First-principles data

Within revTPSS, Rb2UO4 [I4/mmm] is found to have an orientationally averaged effective hole mass (harmonic average) of 3.119 mₑ.
tetragonal KGaGeO$_4$ [I-4, No. 82] (-1% strain applied along the [110] axis) was studied in r2SCAN meta-GGA, where its V/N equals 16.4 Å^3/atom.